DFT results

Calculations on a neutral Te vacancy in Pd5Ag2Te [I4mm] (32-atom cell) with r2SCAN yield an average DOS within approximately ±0.4 eV of the Fermi level of 0.504 states/eV per atom.
With r2SCAN, we obtain for Sn on the Ta site (SnTa) in Mo₃TaW₂ [P4/mmm] (site fraction 1/4) an average DOS within approximately ±0.4 eV of the Fermi level of 0.517 states/eV per atom.
With PBEsol, we obtain for GdPd2Si [Pnma] an average DOS within approximately ±0.4 eV of the Fermi level of 0.502 states/eV per atom, a spin polarization near E_F of -11.93 % and a maximum site-projected spin moment of 6.998 μ_B.
With LDA, we obtain for Bi substituting for Al (next to 10 Al and 2 Mo) in MoAl5 [R-3c] (10% Bi) an average DOS within approximately ±0.4 eV of the Fermi level of 0.433 states/eV per atom.
Calculations on Ti4Ir3 [R-3] with HSE06 yield an average DOS within approximately ±0.4 eV of the Fermi level of 0.726 states/eV per atom.
With r2SCAN+rVV10, we obtain for V4Pd3 [P6/mmm] an average DOS within approximately ±0.4 eV of the Fermi level of 1.080 states/eV per atom.
With LDA, we obtain for In on the Po site (InPo) in PoSe₃ [Im3̄m] (site fraction 1/16) (remark: doubtful: the k-mesh, or the interpolation on it, may be too coarse) an average DOS within approximately ±0.4 eV of the Fermi level of 0.425 states/eV per atom.
Calculations on Cd on the Al site (CdAl) in AlAu [Cmcm] (site fraction 1/12) with TM yield an average DOS within approximately ±0.4 eV of the Fermi level of 0.272 states/eV per atom.
Calculations on BiLaNi [P6₃/mmc] with HSEsol yield an average DOS within approximately ±0.4 eV of the Fermi level of 0.335 states/eV per atom.
Calculations on a neutral Bi antisite on the In site (BiIn) (next to 4 Ag, 3 Bi and 8 In) in Ag₂BiIn₃ [Fmm2] (calculated in a cell of 36 atoms) with r2SCAN yield an average DOS within approximately ±0.4 eV of the Fermi level of 0.399 states/eV per atom.
Calculations on Bi on the Ta site (BiTa) (site 2 of 2) in MoTa₃W₄ [P4/mmm] (site fraction 1/12) with optB86b-vdW yield an average DOS within approximately ±0.4 eV of the Fermi level of 0.590 states/eV per atom.
Calculations on a neutral Pd vacancy (VPd) (8-fold site) in Al₃CuPd₄ [P4/mmm] (calculated in a cell of 32 atoms) with r2SCAN yield an average DOS within approximately ±0.4 eV of the Fermi level of 0.315 states/eV per atom.